Calculated properties

crystal; symmetry; case; method; remark; density of states within about 0.4 eV of the Fermi level [states/eV per atom]; spin polarisation near the Fermi level [%]; net spin moment of the cell [μB]; largest spin moment on one atom [μB]
triclinic Fe13Si2; P-1; point defect Pb_Si, 1 out of 4; DFT (PBEsol); doubtful: it relaxed to a cell whose proportions differ from the given one's by over 8%; 0.871; 12.63; 52.17; 2.393